Simulation summary

We ran r2SCAN on Ba4YSbSe8 (space group Cmmm) and found that its ρ is 5.016 g cm⁻³, its average nearest-neighbor distance is 2.807 Å, its cell length a is 7.468 Å, its lattice constant b is 16.49 Å, its c-axis length is 7.481 Å and its Se-site bond distance averaged over the first neighbor shell is 2.739 Å. When Pt5InAl4 (space group P4/mmm) is calculated with LDA, the cell volume per atom is 14.8 Å^3/atom.